Simulation summary

The complex formed by interstitial carbon and titanium substituting for silicon in 4H-SiC (P6_3mc, hexagonal) (4H polytype, charge 0, on the Si site with 4 C at 1.88 to 1.89 Å and the C site with 4 Si at 1.89 Å, atom: Ti with 6 C at 2.01 to 2.80 Å, part of the defect) was studied in HSE06 ΔSCF on r2SCAN geometries (remark: such values missed their lab check, which had only other elements), where its Ti 2p core-level shift with respect to Ti_Si in the 0 charge state equals -0.98 eV.